Simulation summary

InGaZnO$_4$ (amorphous, low density, 4.75 g/cm³), O atom (bonded to 1 In, 1 Ga and 1 Zn; 3.49 Å from the defect) at interstitial H (charge +1; as a hydroxyl; nearest metals Ga at 2.4 Å, Ga at 2.6 Å, Zn at 2.7 Å, Zn at 2.9 Å and In at 3.2 Å) by r²SCAN (remark: not checked against measurements; a learned potential made the glass; without the cell's charged background, about 0.2 eV higher per unit of positive charge; with the core hole its sign may differ) → initial-state O 1s core-level shift (CLS) from the mean O binding energy in the defect-free film 0.47 eV, initial-state O 1s core-level binding energy shift relative to the same atom in the defect-free structure 0.13 eV